First-principles data

Within N12, a (001)-oriented surface of trirutile-type Li2GeF6 (8.8 Å slab) is found to have a calculated bandgap energy of 6.53 eV. Within DFT-PBEsol, the (110) surface of Y3AgZn2 (P4/mmm) (7.5 Å film) is found to have a density of states N(E) averaged over approximately EF ± 0.2 eV of 1.032 states/eV per atom. Bi(Si) (next to 1 Ir, 4 Ni and 4 Pd) in IrPdNi2Si2 (iridium palladium nickel silicide) (P4mm) (1 out of 8) was studied in PET-OMAD-S (machine-learned potential), where its substitution energy equals 3.23 eV. Within DFT-HSE06, S(Cl) in SmBi2O4Cl (P4/mmm) (1 out of 4) (remark: doubtful: the cells may be in different spin or electronic states, so their differences needn't come from the stated change) is found to have a density of states N(E) averaged over approximately EF ± 0.4 eV of 0.249 states/eV per atom and a near-EF spin polarization of 76.86 %. Ti4Rh2Pt2CuAg3Al4 (I-42m) was studied in DFT-PBEsol, where its volume per atom equals 14.9 Å^3/atom. The (100) surface of Ruddlesden-Popper Sr2TiO4 (I4/mmm) (9.7 Å film) was studied in r2SCAN+SOC, where its ionization potential equals 4.12 eV. A (100)-oriented surface of Hf-V-Ga compound HfVGa (P4/nmm) (7.4 Å slab) was studied in DFT-PBEsol, where its calculated bandgap energy equals 0.00 eV. Within DFT-r2SCAN, a (100) film of BaPt2Ga2 (about 9 Å thick, with Sn for the outermost Ga) is found to have a WF of 3.41 eV.